Simulation summary

PBE0-D3(BJ) run on gas-phase reaction Zr(MeCp)(NH2)3 → Zr(MeCp)(NH2)2 + NH2 finished: Zr-N bond length to the leaving ligand in the reactant = 2.056 Å, total Wiberg-Mayer bond order to the leaving ligand = 1.02, relaxed stretching force constant of the bond being broken = 280 N/m, q_Bader(LG), reactant (LG = leaving group) = -0.62 e, electronic dissociation energy with fragments kept at their geometries in the reactant = 436 kJ mol⁻¹
DFT (LDA) run on t-phase HfO2 (P42/nmc) with 12.5% Yb (cation-site basis) and 3.12% compensating O vacancies (O-site basis), 0 GPa, Hf28Yb4O62 quasirandom supercell, single configuration (remark: not checked against measurements; the tetragonal cell is distorted, and is tetragonal only on average; the cell is held, and may deform if free; nearer to cubic than to tetragonal) finished: average high-frequency dielectric constant ε∞ = 5.07
HSE06-D3(BJ)//r2SCAN+rVV10 run on amorphous Si2N2O slab bearing NH2 (1.7 nm⁻²), OH (3.4 nm⁻²) and NH (3.4 nm⁻²), reaction N-H* + Si2H6 → N-SiH3* + SiH4, surface cell area 1.18 nm² (remark: not checked against measurements; its edge-sharing tetrahedra may be unusually reactive; one patch of a glass that a learned potential made; the slab has a lower form) finished: reaction energy to the adsorbed products, relative to the separated reactants = -0.76 eV, E(separated products) − E(separated reactants) = -0.45 eV, product desorption energy = 0.31 eV
HSE06 on r2SCAN geometries run on amorphous phase of In-Ga-Zn-O with 2:1:1 cation stoichiometry, In atom (bonded to 5 O; to 4 O without the defect; 2.91 Å from the defect) at an O vacancy holding two H (charge +2; as one H on metal and a hydroxyl; the missing O was bonded to 3 In and 1 Zn; nearest metals Zn at 1.8 Å, In at 2.1 Å, In at 2.4 Å, In at 2.4 Å and Ga at 3.8 Å) (remark: such values missed their lab check, which had only other elements; a learned potential made the glass) finished: ¹¹⁵In quadrupolar coupling constant C_Q = 320 MHz
DFT (r2SCAN) run on α-Al2O3, complex formed by substitutional Zn on the Al site and substitutional C on the Al site (Zn_Al–C_Al), q = +2, point group C1 finished: mean separation of the defect's carbon atom from 3 neighbouring oxygen atoms = 1.296 Å, total spin moment m_spin = 2 μ_B
r2SCAN+rVV10 run on O2/Cu(100), clean surface, non-dissociative adsorption, θ = 0.99 nm⁻² finished: surface deformation energy = 0.16 eV, ΔE_def of the adsorbate = 1.80 eV, E_int between the deformed adsorbate and surface = -4.01 eV, non-local dispersion part of the adsorption energy = -0.18 eV, ΔZPE of adsorption = 0.05 eV, harmonic wavenumber of the highest-frequency adsorbate mode = 678 1/cm
r2SCAN + defect scattering theory run on tetragonal Al3Ta (space group #139), interstitial Cl atom (Cl_i), D0_22 structure (remark: not checked against measurements; only the initial slope, as a whole at.% may add far less; spin-orbit coupling would change it; another form has nearly the same energy) finished: direction-averaged residual resistivity per atomic percent in the dilute limit = 35.6 μΩ cm per at.%, a-axis residual resistivity per atomic percent in the dilute limit = 27.1 μΩ cm per at.%, c-axis residual resistivity per atomic percent in the dilute limit = 52.7 μΩ cm per at.%
HSE06 on r2SCAN+rVV10 geometries run on monoclinic ZrO2 (P21/c) alloyed with Ga and Ta at 12.5% and 12.5% of the metal sites, respectively, 0 GPa, Zr24Ga4Ta4O64 quasirandom supercell, single configuration (remark: not checked against measurements) finished: energy relative to the polar o-phase (Pca2_1) = -59.3 meV per formula unit